Calculated properties

| Compound | Case | Functional | Remark | E(+2/0) − E$_{V}$, with E$_{V}$ of Al$_{0.25}$Ga$_{0.75}$N [eV] |
|---|---|---|---|---|
| O vacancy with 2 H atoms added near the interface between SiO$_{2}$ and the polar faces of Al$_{0.25}$Ga$_{0.75}$N | 1.0 Å into the amorphous SiO2 from interface 1, the metal face, (0001), of Al0.25Ga0.75N against SiO2 | DFT-r2SCAN | one site in one model; the same calculation in HSE06 missed its lab check | 1.46 |